DFT results

## CHAsO (No. 31)
optB86b-vdW results
formation enthalpy: -0.10 eV per atom

## L12 Ni3Si
GGA-PBE results
formation enthalpy: -0.46 eV per atom
experiment: formation enthalpy = -149.1 kJ/mol (298 K)

## ZrBeP (No. 129)
GGA-PBEsol results
formation enthalpy: -0.76 eV per atom

## IrAl3 (No. 223)
r²SCAN results
formation enthalpy: -0.67 eV per atom

## Ba3Al2As4 (No. 62)
r²SCAN results
formation enthalpy: -1.18 eV per atom

## ScSbO3 (No. 160)
r²SCAN results
formation enthalpy: -2.56 eV per atom

## SrMgHF3 (No. 36)
r²SCAN results
formation enthalpy: -3.12 eV per atom

## CsOH (No. 62)
r²SCAN results
formation enthalpy: -1.41 eV per atom
experiment: CsOH (Cmcm): formation enthalpy = -1.41 eV/atom (298 K)

## La2In2Te (No. 194)
r2SCAN+rVV10 results
formation enthalpy: -1.14 eV per atom

## SrAl2Si2O8 (No. 15)
r2SCAN+rVV10 results
formation enthalpy: -3.29 eV per atom

## GaZr2GeTe2 (No. 115)
r2SCAN+rVV10 results
formation enthalpy: -0.88 eV per atom

## MgZn3Ti2O8 (C2/c)
PBE0 results
formation enthalpy: -2.45 eV per atom

## GeSbTe (No. 164)
r2SCAN+rVV10 results
formation enthalpy: -0.03 eV per atom

## GaAlSb2 (No. 26)
r2SCAN+rVV10 results
formation enthalpy: -0.21 eV per atom

## KBiTi2O6 (No. 146)
HSE results
formation enthalpy: -2.46 eV per atom

## cation-ordered rock-salt Li3NbO4
r²SCAN results
formation enthalpy: -2.63 eV per atom

## La2CF (I41/amd)
r²SCAN results
formation enthalpy: -1.59 eV per atom

## Na2CuAs (No. 63)
r2SCAN+rVV10 results
formation enthalpy: -0.45 eV per atom

## Zr3O4F4 (No. 121)
r²SCAN results
formation enthalpy: -3.81 eV per atom

## MgAgSb (No. 120)
r²SCAN results
formation enthalpy: -0.26 eV per atom

## HfAs (No. 194)
r²SCAN results
formation enthalpy: -1.11 eV per atom

## LiSbP2Se6 (No. 4)
r2SCAN+rVV10 results
formation enthalpy: -0.37 eV per atom

## MgTiB4 (No. 71)
r²SCAN results
formation enthalpy: -0.57 eV per atom

## LuBi(PO4)2 (No. 154)
r²SCAN results
formation enthalpy: -2.62 eV per atom